Computed values

1. monoclinic hafnium dioxide, Mo_i, charge -3, spin 1/2, about C1 symmetry, nucleus: Mo with 4 O at 2.10 to 2.23 Å and 6 Hf at 2.55 to 2.75 Å, part of the defect and with the most spin: r2SCAN on HSE06 geometries (remark: this charge is never the stable one) atomic spin population (Voronoi partitioning) 0.494 electrons
2. 4H-SiC (space group P63mc), As on Si's site next to interstitial N, 4H polytype, charge +1, spin 1/2, on the quasi-cubic site of Si, about C1 symmetry, nucleus: Si with 1 N at 1.72 Å and 3 C at 1.84 to 1.91 Å, 2.52 Å from the atom with the most spin, mean of 2 alike: HSE06 hybrid DFT atomic spin population (Voronoi partitioning) 0.024 electrons, integrated s spin density inside the atomic PAW sphere 0.008 electrons, N_p↑ − N_p↓ in the atom's PAW sphere 0.011 electrons, integrated d spin density inside the atomic PAW sphere 0.007 electrons
3. elemental silicon (Si), Au_Si-C_Si complex, charge -1, spin 1, about C3v symmetry, nucleus: Si with 4 Si at 2.36 Å, 6.22 Å from the atom with the most spin, mean of 3 alike: DD-PBE0 on HSE06 geometries atomic spin population (Voronoi partitioning) 0.018 electrons
4. α-quartz SiO2 (space group P3221), vanadium (V, which isn't a vacancy) on Si's site, charge 0, spin 1/2, about C2 symmetry, nucleus: Si with 4 O at 1.61 to 1.62 Å, 3.18 Å from the atom with the most spin, mean of 2 alike: DD-PBE0 on HSE06 geometries atomic spin population (Voronoi partitioning) 0.002 electrons
5. β-trisilicon tetranitride (space group #176), C_N-C_Si complex, charge +2, spin 1/2, on the N site with 3 Si at a mean 1.73 Å, about Cs symmetry, nucleus: Si with 4 N at 1.71 to 1.80 Å, 4.1 Å from the atom with the most spin, mean of 2 alike: PBEsol on HSE06 geometries atomic spin population (Voronoi partitioning) 0.006 electrons